HSE predicts that a (001)-oriented slab of LiCaAs (about 8 Å thick, with barium in place of the outermost calcium) has an ionization energy of 1.91 eV.
r²SCAN predicts that a freestanding sheet of InSb2S4F has an ionization energy of 6.17 eV.
HISS+SOC gives a freestanding sheet of BiSF [Pnma] (thickness of 3 layers) an ionization energy of 6.88 eV.
rVV10 predicts that a sheet of Na2PdCl6 [R-3] (2 layers) has an ionization energy of 7.83 eV.
r2SCAN+SOC gives Ba2Cu2Cd2S5(100) [C2/m] (thickness t = 19.9 Å) an ionization energy of 3.70 eV.
GGA-PBEsol gives InAlPSb(11-20) [P3m1] (thickness t = 8.5 Å) an ionization energy of 5.15 eV.
BEEF-vdW predicts that a freestanding sheet of indium(III) bromide [C2/m] (1 monolayer) has an ionization energy of 7.65 eV.
MS0 gives the (11-20) surface of SrAg2SeTe [P3m1] (6.8 Å film) an ionization energy of 4.37 eV.
WC gives a (110)-oriented slab of lead hexafluorozirconate (about 9 Å thick, with hydrogen in place of the outermost fluorine) an ionization energy of 6.01 eV.
r²SCAN predicts that a (110)-oriented slab of MgSbSe2Br (about 11 Å thick, orientation given in the ordered crystal's axes, with chlorine in place of the outermost bromine) has an ionization energy of 6.00 eV.
HISS gives NiBiO4(110) [I4_1md] (thickness t = 4.7 Å) (remark: doubtful: this k-mesh is coarse for a metal) an ionization energy of 8.81 eV.
PBEsol+SOC predicts that Ni5O8(100) [C2/m] (thickness t = 4.5 Å) (remark: not the ground state) has an ionization energy of 5.60 eV.